First-principles data

At the PBEsol level, the Ni-Sn compound Ni3Sn4 (space group C2/m) (uniaxially strained by -1.5% along [001], zero transverse strain) shows a density of states within about 0.2 eV of the Fermi energy of 0.401 states/eV per atom, a ΔE vs. the undeformed cell of 2.550 meV atom⁻¹ and an axial stress under uniaxial loading (tensile positive) of -3.077 GPa.

At the r²SCAN level, ZrMoN2 (zirconium molybdenum nitride) (space group P-3m1) (remark: doubtful) shows a density of states within about 0.2 eV of the Fermi energy of 0.291 states/eV per atom.

According to PBEsol, Hf3VN4 (hafnium vanadium nitride) (space group Pm-3m) (remark: doubtful) has a density of states within about 0.2 eV of the Fermi energy of 0.579 states/eV per atom, an isotropic shear modulus μ (Hill approximation) of 168.2 GPa, a Young's modulus E in the Hill approximation of 424.4 GPa, an elastic tensor component C11 of 624.8 GPa, an elastic tensor component C12 of 132.2 GPa and an elastic tensor component C44 of 129.8 GPa.

At the r2SCAN+rVV10 level, the W-Ru compound WRu3 (space group R-3m) shows a density of states within about 0.2 eV of the Fermi energy of 1.424 states/eV per atom and an average Fermi velocity of 3.290 10⁵ m/s.